Calculated properties

| formula | symmetry | method | result |
|---|---|---|---|
| Y2ZnIn | P4/mmm | r2SCAN meta-GGA | average Bader volume of Y 18.1 Å^3; average Bader volume of Zn 27.7 Å^3; average Bader volume of In 34.2 Å^3 |
| C12H16N2O4 | P-1 | r2SCAN+rVV10 | average Bader volume of C 8.7 Å^3; average Bader volume of H 6.2 Å^3; average Bader volume of O 15.0 Å^3; average Bader volume of N 10.4 Å^3 |
| NiReF6 | R-3 | r2SCAN+U | average Bader volume of Ni 8.7 Å^3; average Bader volume of Re 11.5 Å^3; average Bader volume of F 13.3 Å^3 |
| FeNi5 | C2/m | r2SCAN meta-GGA | average Bader volume of Fe 10.2 Å^3; average Bader volume of Ni 10.8 Å^3 |
| Sc4SiN3 | P63/mmc | r2SCAN meta-GGA | average Bader volume of Sc 9.4 Å^3; average Bader volume of Si 25.4 Å^3; average Bader volume of N 14.2 Å^3 |
| C4H24B2MgN4 | P21212 | r2SCAN+rVV10 | average Bader volume of N 14.1 Å^3; average Bader volume of H 6.8 Å^3; average Bader volume of Mg 5.2 Å^3; average Bader volume of B 3.8 Å^3; average Bader volume of C 7.7 Å^3 |
| FrAmF6 | R-3 | r2SCAN meta-GGA | average Bader volume of Fr 40.1 Å^3; average Bader volume of Am 14.4 Å^3; average Bader volume of F 17.5 Å^3 |
| SrPd2Al3 | P6/mmm | r2SCAN meta-GGA | average Bader volume of Sr 17.8 Å^3; average Bader volume of Pd 27.8 Å^3; average Bader volume of Al 13.1 Å^3 |
| Sc4MoAl3 | I4/mmm | r2SCAN meta-GGA | average Bader volume of Sc 12.0 Å^3; average Bader volume of Mo 28.1 Å^3; average Bader volume of Al 25.5 Å^3 |
| Hf4Co3Cu | Pmm2 | r2SCAN meta-GGA | average Bader volume of Hf 14.5 Å^3; average Bader volume of Co 17.7 Å^3; average Bader volume of Cu 17.3 Å^3 |
| Y3NiGa3Sn2 | P-62m | r2SCAN meta-GGA | average Bader volume of Y 16.7 Å^3; average Bader volume of Ni 17.3 Å^3; average Bader volume of Ga 20.5 Å^3; average Bader volume of Sn 32.7 Å^3 |
| Pt5AgAs | P4/mmm | r2SCAN meta-GGA | average Bader volume of Pt 17.4 Å^3; average Bader volume of Ag 13.6 Å^3; average Bader volume of As 12.5 Å^3 |
| Y5Fe2Ag | I4/mcm | r2SCAN meta-GGA | average Bader volume of Y 20.4 Å^3; average Bader volume of Fe 29.5 Å^3; average Bader volume of Ag 41.1 Å^3 |
| C18H15NO5 | Cc | r2SCAN+rVV10 | average Bader volume of C 9.6 Å^3; average Bader volume of H 6.5 Å^3; average Bader volume of O 15.2 Å^3; average Bader volume of N 13.8 Å^3 |
| VPt6Sn | P4/mmm | r2SCAN meta-GGA | average Bader volume of V 9.1 Å^3; average Bader volume of Pt 17.0 Å^3; average Bader volume of Sn 13.7 Å^3 |
| YbMnSi2O7 | C2 | r2SCAN+U | average Bader volume of Yb 12.4 Å^3; average Bader volume of Mn 8.2 Å^3; average Bader volume of Si 2.8 Å^3; average Bader volume of O 14.2 Å^3 |
| ThIr3B2 | P6/mmm | r2SCAN meta-GGA | average Bader volume of Th 18.7 Å^3; average Bader volume of Ir 16.8 Å^3; average Bader volume of B 7.3 Å^3 |
| Ca2Pd3CuGe4 | P-4m2 | r2SCAN meta-GGA | average Bader volume of Ca 13.9 Å^3; average Bader volume of Pd 21.7 Å^3; average Bader volume of Cu 15.6 Å^3; average Bader volume of Ge 19.1 Å^3 |
| Ta3P | P42/n | r2SCAN meta-GGA | average Bader volume of Ta 15.8 Å^3; average Bader volume of P 17.4 Å^3 |
| RbCdAlF6 | Imma | r2SCAN meta-GGA | average Bader volume of Rb 27.3 Å^3; average Bader volume of Cd 14.3 Å^3; average Bader volume of Al 3.0 Å^3; average Bader volume of F 14.7 Å^3 |
| Ti4Co3Zn | Pmmm | r2SCAN meta-GGA | average Bader volume of Ti 10.3 Å^3; average Bader volume of Co 17.4 Å^3; average Bader volume of Zn 17.0 Å^3 |
| Sr2HfZrO6 | Fm-3m | r2SCAN meta-GGA | average Bader volume of Sr 17.4 Å^3; average Bader volume of Hf 9.5 Å^3; average Bader volume of Zr 9.6 Å^3; average Bader volume of O 14.5 Å^3 |
| Ca2AuSi | R3m | r2SCAN+rVV10 | average Bader volume of Ca 28.3 Å^3; average Bader volume of Au 33.4 Å^3; average Bader volume of Si 26.9 Å^3 |
| LiNiPaS3 | P21/m | r2SCAN meta-GGA | average Bader volume of Li 3.6 Å^3; average Bader volume of Ni 11.4 Å^3; average Bader volume of Pa 18.9 Å^3; average Bader volume of S 25.0 Å^3 |
| Bi2FeF8 | C2/m | r2SCAN+U+rVV10 | average Bader volume of Bi 15.2 Å^3; average Bader volume of Fe 9.7 Å^3; average Bader volume of F 11.3 Å^3 |
| Ir3PdSi4 | Pm | r2SCAN meta-GGA | average Bader volume of Ir 19.7 Å^3; average Bader volume of Pd 16.6 Å^3; average Bader volume of Si 9.8 Å^3 |
| Mg3Zn3In8 | Immm | r2SCAN meta-GGA | average Bader volume of Mg 9.0 Å^3; average Bader volume of Zn 19.0 Å^3; average Bader volume of In 29.3 Å^3 |
| RaAl2Cl8 | P2/c | r2SCAN+rVV10 | average Bader volume of Ra 31.2 Å^3; average Bader volume of Al 4.5 Å^3; average Bader volume of Cl 34.6 Å^3 |
| Ca2CuSi3 | Fmmm | r2SCAN meta-GGA | average Bader volume of Ca 14.0 Å^3; average Bader volume of Cu 19.8 Å^3; average Bader volume of Si 24.5 Å^3 |
| Y8As3Te4Se | R-3m | r2SCAN+rVV10 | average Bader volume of Y 16.4 Å^3; average Bader volume of As 33.8 Å^3; average Bader volume of Te 40.1 Å^3; average Bader volume of Se 32.3 Å^3 |
| Ba2MgAl3Ge4 | P-4m2 | r2SCAN meta-GGA | average Bader volume of Ba 26.5 Å^3; average Bader volume of Mg 7.5 Å^3; average Bader volume of Al 13.0 Å^3; average Bader volume of Ge 33.6 Å^3 |
| V12IrAl3 | Pmmm | r2SCAN meta-GGA | average Bader volume of V 12.6 Å^3; average Bader volume of Ir 22.4 Å^3; average Bader volume of Al 14.6 Å^3 |